Calculated properties

Ta2FeC2 in P4/mbm, no. 127 by DFT (PBE) => volume per atom 11 Å^3/atom
Ga2AlAs2Sb in P3m1, no. 156 by DFT-LDA (remark: without LO-TO splitting) => highest-frequency Γ mode without LO–TO splitting 338 1/cm
VOTe in Cmmm, no. 65 by PET-OMat-S (machine-learned potential) => bulk modulus 91 GPa
Ag2S (silver sulphide) in Fm-3m, no. 225, pressurized to 4 GPa by PBE0 (remark: doubtful: the k-mesh, or the interpolation on it, may be too coarse) => calculated minimum vertical band gap 0.457 eV [expt.: Ag2S (P21/c) at ambient pressure: band gap = 1.0 eV (300 K)]